DFT results

- KBiO2 (C2/c): DFT (r2SCAN) ΔHf -1.50 eV atom⁻¹
- Ti2MoCu (Fm-3m): DFT (r2SCAN) ΔHf -0.11 eV atom⁻¹
- Sc4As3Se (Cmmm), (201) face: DFT (r2SCAN) E_vac − EF 3.66 eV
- Sr2Pt8P (Amm2), (031) face: DFT (r2SCAN) E_surf 1.47 J/m²
- orthorhombic LaTiO3, double counting: following, kelvin: 600: r2SCAN+DMFT at 600 K, paramagnetic paramagnetic DMFT band gap 0.0 eV; vs experiment: LaTiO3 (orthorhombic perovskite, Pbnm, Pnma): band gap 0.2 eV
- Zr2RuGa3 (Pm): isotropic Eliashberg theory in r2SCAN superconducting transition temperature from isotropic Eliashberg theory 5.8 K
- ordered Cd0.2Zn0.8Te (I-4m2): r2SCAN+rVV10 lattice thermal conductivity along the most conductive direction at room temperature (BTE, r2SCAN) 7.39 W/mK
- LaYMg6 (R-3m): DFT (r2SCAN) net spin moment 0.00 μB per atom
- Rb3Ga2As2 (R-3m), (01-18) face: r2SCAN+rVV10 E_surf 0.20 J/m²
- Fe2GeO4 (Fd-3m): Boltzmann equation in r2SCAN+U coherence fraction κC/κL at room temperature (r2SCAN+U, BTE) 4.44 %, r2SCAN+U BTE mode-averaged phonon linewidth normalized by frequency at room temperature 1.71 %
- Zr8C3N2 (C2/m): DFT (r2SCAN) net spin moment 0.00 μB per atom
- RhBi2 (P-1): r2SCAN+D4, from the Fermi surface ⟨ħω_p⟩ 1.86 eV
- monoclinic GeAs: r2SCAN+rVV10 G 25 GPa, Young's modulus of elasticity 60 GPa
- Ga2As2Te5 (P-3m1): r2SCAN, from the optical spectrum free-carrier plasma energy 3.97 eV
- sulvanite-type Cu3VTe4 (P-43m), temperature: 600, carriers: electrons, doping: 19: DFT (r2SCAN) AMSET peak σS² along the most favourable axis divided by σS² along the least favourable axis at equal n-type doping and 600 K 1.0, maximum figure of merit zT under electron doping at 600 K using an assumed lattice thermal conductivity 1.42, deformation potential constant E1 for electrons 1.2 eV, high-frequency dielectric constant used as input to AMSET 10.6
- Cr6O11 (P-1), (110) surface: DFT (r2SCAN) E_vac − EF 5.71 eV
- Pd6Ag3Sb (P2_1/m): DFT (r2SCAN) ΔHf -0.20 eV atom⁻¹
- K2SnAs2S6 (P-3): hybrid DFT (HSE06) HSE06 minimum same-k energy spacing from the lowest conduction band to the next near the conduction band minimum (up to 5 eV) 1.56 eV, average effective mass of the heavier carrier (HSE06) 2.236 m_0
- Al2MoO6 (P42/mnm): DFT (r2SCAN) theoretical Kane energy EP of the lowest direct interband transition 0.00 eV
- CaCu3Sn4O12 (Im-3): r2SCAN+U with the gap of HSE06, with independent particles film k at 248 nm 0.52, Re(ñ) of the film at 248 nm 2.18
- ilmenite-type CaSnO3: HSE06 with spin-orbit coupling where it matters, over all directions conduction-band effective mass 0.39 m_0
- Pd2AsTe (P2_1/c): G₀W₀@r2SCAN G0W0 quasiparticle lifetime of electrons 2 eV above the Fermi level 5.1 fs, G0W0 electron inelastic scattering length at 2 eV 1.8 nm, G0W0 electron inelastic scattering length at 5 eV 1.3 nm, G0W0 quasiparticle lifetime of holes 2 eV below the Fermi level 7.4 fs, hole IMFP at 2 eV (G0W0) 1.6 nm
- I-Cu2WSe4: hybrid DFT (HSE06) theoretical min. direct gap 2.17 eV
- SmCuAl (P-62m): DFT (r2SCAN) bandwidth of hyperbolic dispersion 0.00 eV, C* value in CIELAB colour space 2, CIE 1976 lightness (L*) 78.5, red–green coordinate a* -1, b* value 2, plasma energy (minimum over polarisation directions) 2.65 eV